Simulation summary

We ran r²SCAN shifted to the HSE06 gap on GaTaO4 in Pna21 and found that its refractive index na at 589 nm is 2.11, its nb(589 nm) is 2.17 and its index of refraction along c at a wavelength of 589 nm is 2.17.